First-principles data

DFT (LDA) gives ordered Al0.25In0.75N in P-43m (remark: doubtful: it includes the strain energy of another functional's geometry) a mixing energy relative to InN and AlN in the F-43m structure of 30.42 meV atom⁻¹.
PBE+D2 predicts that AlInN2 in P-4m2 has a mixing energy relative to InN and AlN in the F-43m structure of 68.68 meV atom⁻¹.